* cubic aluminum(111) grown on rhombohedral RbLuS2(10-14): r2SCAN+rVV10 (remark: this method failed a lab check: work of separation) work per unit area to separate the interface into two free surfaces 0.567 J/m^2
* orthorhombic chromium sulfide bromide (001) grown on titanium dioxide (101) (P4_2/mnm): r2SCAN+rVV10 work per unit area to separate the interface into two free surfaces 0.317 J/m^2, d_min (film–substrate) 3.13 Å, dipole-induced potential shift at the interface -0.679 eV
* tetragonal zinc fluoride (110) grown on rhombohedral nickel chloride (0001): r2SCAN+rVV10 work per unit area to separate the interface into two free surfaces 0.228 J/m^2, d_min (film–substrate) 3.02 Å, dipole-induced potential shift at the interface 0.0466 eV
* hexagonal tantalum disulfide (0001) grown on orthorhombic copper diselenide (001), coincidence cell 3: r2SCAN+rVV10 work per unit area to separate the interface into two free surfaces 0.351 J/m^2, d_min (film–substrate) 2.43 Å, work function difference (TaS2 minus CuSe2) 0.866 eV
* cubic gold(100) grown on tetragonal diplatinum silicide (101): r2SCAN+rVV10 work per unit area to separate the interface into two free surfaces 2.27 J/m^2, d_min (film–substrate) 2.57 Å, work function difference (Au minus Pt2Si) 0.0639 eV
* cubic LaPt2(100) grown on cubic beryllium telluride (100), coincidence cell 2: r2SCAN+rVV10 (remark: this method failed a lab check: work of separation) work per unit area to separate the interface into two free surfaces 2.20 J/m^2
* tetragonal thallium monoselenide (110) grown on tetragonal thallium indium diselenide (110): r2SCAN+rVV10 work per unit area to separate the interface into two free surfaces 0.643 J/m^2, d_min (film–substrate) 3.42 Å, dipole-induced potential shift at the interface 0.0482 eV
* cubic calcium sulfide (100) grown on cubic barium oxide (100): r2SCAN+rVV10 work per unit area to separate the interface into two free surfaces 0.927 J/m^2, d_min (film–substrate) 2.65 Å, dipole-induced potential shift at the interface 2.31 eV
* F-43m GaAs(110) on Cc Cu2GeSe3(010): r2SCAN+rVV10 work per unit area to separate the interface into two free surfaces 1.43 J/m^2, d_min (film–substrate) 2.33 Å, dipole-induced potential shift at the interface -0.399 eV
* monoclinic molybdenum ditelluride (001) grown on cubic beryllium telluride (110): r2SCAN+rVV10 (remark: this method failed a lab check: work of separation) work per unit area to separate the interface into two free surfaces 0.203 J/m^2
* cubic barium fluoride (111) grown on cubic barium sulfide (100): r2SCAN+rVV10 work per unit area to separate the interface into two free surfaces 0.403 J/m^2, d_min (film–substrate) 2.72 Å, dipole-induced potential shift at the interface -0.172 eV
* cubic calcium sulfide (100) grown on cubic magnesium stannide (110), coincidence cell 2: r2SCAN+rVV10 work per unit area to separate the interface into two free surfaces 0.399 J/m^2, d_min (film–substrate) 2.69 Å, dipole-induced potential shift at the interface -1.39 eV